DFT results

compound & space group & functional & result & expt. \\
\hline
erbium stannate pyrochlore & - & r²SCAN & electron density of states mass 0.35 m_e; effective density of conduction states at 300 K 5.2e+18 per cm³; distance to the next conduction band 1.78 eV; hole mass 1.8 m_e; hole density of states mass 4.5 m_e; effective density of valence states at 300 K 2.4e+20 per cm³ & - \\
Na$_{3}$Rh$_{3}$PuS$_{8}$ & R$\bar{3}$m & r²SCAN & electron density of states mass 1.0 m_e; effective density of conduction states at 300 K 2.7e+19 per cm³; distance to the next conduction band of its spin 0.07 eV; hole mass 8.9 m_e; hole density of states mass 6.9 m_e; effective density of valence states at 300 K 4.6e+20 per cm³ & - \\
PbCuF4 & I4/mcm & r²SCAN & electron density of states mass 4.5 m_e; effective density of conduction states at 300 K 2.4e+20 per cm³; distance to the next conduction band of its spin 0.01 eV; hole mass 2.4 m_e; hole density of states mass 2.1 m_e; effective density of valence states at 300 K 7.8e+19 per cm³ & - \\
Rb$_{3}$CeSb$_{2}$Te$_{6}$ & C2/m & r2SCAN+rVV10 & electron density of states mass 3.1 m_e; effective density of conduction states at 300 K 1.4e+20 per cm³; distance to the next conduction band of its spin 0.00 eV; distance to the conduction bottom of the other spin 0.07 eV; hole density of states mass 19 m_e; effective density of valence states at 300 K 2.1e+21 per cm³ & - \\
half-Heusler TiIrSb & F$\bar{4}$3m & r²SCAN & electron density of states mass 1.5 m_e; effective density of conduction states at 300 K 4.4e+19 per cm³; distance to the next conduction band 0.50 eV; hole mass 0.92 m_e; hole density of states mass 3.3 m_e; effective density of valence states at 300 K 1.5e+20 per cm³ & - \\
RbBa$_{2}$P$_{5}$O$_{15}$ & Pc & r²SCAN & electron density of states mass 0.53 m_e; effective density of conduction states at 300 K 9.7e+18 per cm³; distance to the next conduction band 0.88 eV; hole mass 46 m_e; hole density of states mass 14 m_e; effective density of valence states at 300 K 1.4e+21 per cm³ & - \\
K2(O2)F2 & P21/c & r²SCAN & electron density of states mass 6.3 m_e; effective density of conduction states at 300 K 4e+20 per cm³; distance to the next conduction band of its spin 0.06 eV; distance to the conduction bottom of the other spin 4.58 eV; hole mass 5.1 m_e; hole density of states mass 14 m_e & - \\
Rb$_{3}$AgSi$_{4}$ & Pmmn & r²SCAN & electron density of states mass 0.99 m_e; effective density of conduction states at 300 K 2.5e+19 per cm³; distance to the next conduction band 0.00 eV; hole mass 0.59 m_e; hole density of states mass 4.4 m_e; effective density of valence states at 300 K 2.3e+20 per cm³ & - \\
C$_{14}$H$_{30}$N$_{4}$O$_{10}$ & P$\bar{1}$ & r2SCAN+rVV10 & electron density of states mass 13 m_e; effective density of conduction states at 300 K 1.2e+21 per cm³; distance to the next conduction band 1.08 eV; hole density of states mass 18 m_e; effective density of valence states at 300 K 1.9e+21 per cm³; distance to the next valence band 0.24 eV & - \\
GaN & P42/mnm & r²SCAN & electron density of states mass 0.20 m_e; effective density of conduction states at 300 K 2.2e+18 per cm³; distance to the next conduction band 2.86 eV; hole mass 1.3 m_e; hole density of states mass 2.7 m_e; effective density of valence states at 300 K 1.1e+20 per cm³ & GaN (P63mc): hole mass 0.6 m_e (density-of-states) \\
C$_{3}$H$_{8}$N$_{10}$O & P$\bar{1}$ & r2SCAN+rVV10 & electron density of states mass 7.5 m_e; effective density of conduction states at 300 K 5.1e+20 per cm³; distance to the next conduction band 0.12 eV; hole mass 5.0 m_e; hole density of states mass 6.1 m_e; effective density of valence states at 300 K 3.8e+20 per cm³ & - \\
K2TcBrCl5 & I4mm & r2SCAN+rVV10 & electron density of states mass 3.1 m_e; effective density of conduction states at 300 K 1.4e+20 per cm³; distance to the next conduction band of its spin 0.09 eV; hole mass 2.2 m_e; hole density of states mass 3.4 m_e; effective density of valence states at 300 K 1.6e+20 per cm³ & - \\
CdC$_{6}$O$_{4}$Cl$_{2}$·3H$_{2}$O & C2/c & r2SCAN+rVV10 & electron density of states mass 5.3 m_e; effective density of conduction states at 300 K 3.1e+20 per cm³; distance to the next conduction band 0.00 eV; hole mass 5.4 m_e; hole density of states mass 8.6 m_e; effective density of valence states at 300 K 6.4e+20 per cm³ & - \\
Ba$_{5}$Bi$_{4}$ & Cmce & r2SCAN+rVV10 & electron density of states mass 3.3 m_e; effective density of conduction states at 300 K 1.5e+20 per cm³; distance to the next conduction band 0.00 eV; hole mass 0.62 m_e; hole density of states mass 0.78 m_e; effective density of valence states at 300 K 1.7e+19 per cm³ & - \\
Cs2FeO4Tl & #82 & r2SCAN+U & electron density of states mass 0.85 m_e; effective density of conduction states at 300 K 2e+19 per cm³; distance to the next conduction band of its spin 0.69 eV; hole mass 13 m_e; hole density of states mass 12 m_e; effective density of valence states at 300 K 9.9e+20 per cm³ & - \\
Pb(HF)$_{2}$(AsF$_{6}$)$_{2}$ & P$\bar{1}$ & r2SCAN+rVV10 & electron density of states mass 2.6 m_e; effective density of conduction states at 300 K 1e+20 per cm³; distance to the next conduction band 0.37 eV; hole mass 10 m_e; hole density of states mass 16 m_e; effective density of valence states at 300 K 1.6e+21 per cm³ & - \\